Simulation summary

monoclinic HfO2, substitutional Ca on the Hf site adjacent to substitutional S on the O site, charge -1, spin 1/2, on the O site with 3 Hf at a mean 2.08 Å, about C1 symmetry, nucleus: S with 2 O at 2.35 to 2.57 Å, 3 Hf at 2.43 to 2.75 Å and 1 Ca at 2.90 Å, part of the defect and with the most spin by HSE06 hybrid DFT (remark: this charge is never the stable one; the isotropic part lacks core polarization) → ³³S HFC tensor principal component (smallest in magnitude) -35.1 MHz, ³³S principal hyperfine coupling constant of intermediate magnitude -35.6 MHz, ³³S HFC tensor principal component (largest in magnitude) 153 MHz
alpha-quartz SiO2, substitutional Mg on the Si site adjacent to substitutional S on the O site, charge -1, spin 1/2, about C1 symmetry, nucleus: S with 1 Si at 2.08 Å and 1 Mg at 2.53 Å, part of the defect and with the most spin by HSE06 hybrid DFT (remark: the isotropic part lacks core polarization) → ³³S HFC tensor principal component (smallest in magnitude) -50.7 MHz, ³³S principal hyperfine coupling constant of intermediate magnitude -51.0 MHz, ³³S HFC tensor principal component (largest in magnitude) 179 MHz